{"compound": "an O vacancy near the interface of SiO2 on GaN(1-100)", "system": "0.7 Å into the amorphous SiO2 from interface 2, at a site bonded to 1 Ga + 1 Si", "method": "HSE06", "remark": "one site in one model; a metastable level; not converged with the cell's size; this method missed its lab check; includes rebonding", "vertical transition level relative to the valence band maximum of GaN, q = +1 → 0 [eV]": 3.48, "Franck-Condon relaxation energy in charge state 0 after the vertical transition from +1 [eV]": 2.42, "vertical transition level relative to the valence band maximum of GaN, q = 0 → +1 [eV]": 0.03, "Franck-Condon relaxation energy in charge state +1 after the vertical transition from 0 [eV]": 1.03, "total mass-weighted displacement, +1/0 [amu^½ Å]": 11.9}
{"compound": "N vacancy near the Si3N4/polar-GaN interfaces", "system": "interface 2: N-polar GaN(000-1) against Si3N4, site 3.3 Å into GaN with 4 Ga neighbours", "method": "HSE06", "remark": "one site in one model; this method missed its lab check; includes rebonding", "vertical transition level relative to the valence band maximum of GaN, q = 0 → -1 [eV]": 3.81, "Franck-Condon relaxation energy in charge state -1 after the vertical transition from 0 [eV]": 0.82, "vertical transition level relative to the valence band maximum of GaN, q = -1 → 0 [eV]": 2.13, "Franck-Condon relaxation energy in charge state 0 after the vertical transition from -1 [eV]": 0.85, "total mass-weighted displacement, 0/-1 [amu^½ Å]": 4.0}